ordered Hg$_{0.5}$Cd$_{0.25}$Zn$_{0.25}$S in Pmm2, #25; r²SCAN+rVV10; net magnetization 0.00 μB per atom
Ag10HgSb in C2; DFT-PBEsol; average volume per atom 17.9 Å³/atom
Ag$_{2}$MgBr$_{4}$ in Fd-3m, #227; DFT-PBEsol; D$_{calc}$ 4.99 g/cm³
ThNiPN in P4/nmm; DFT-r2SCAN; average volume per atom 16.4 Å³/atom
Si: silicon with 1 B, 1 N and 2 H added, and 1 Si removed, structure 90db29; DFT-r2SCAN; energy change from the start -3.20 eV
Pt$_{3}$Ga$_{2}$Al$_{4}$(103) in I4/mmm, #139; DFT-r2SCAN; H$_{2}$ dissociation barrier starting from the gas-phase molecule at the r2SCAN level 0.47 eV; energy of dissociatively adsorbed H$_{2}$ with adjacent fragments, using the r²SCAN functional -0.14 eV; H$_{2}$ dissociation TS energy (r2SCAN) 0.47 eV
Cu2SO4 in Fddd; DFT-r2SCAN; net magnetization 0.00 μB per atom
KLa$_{3}$P$_{2}$Te$_{2}$ in R-3m, #166; r²SCAN+rVV10; calculated energy band gap 0.56 eV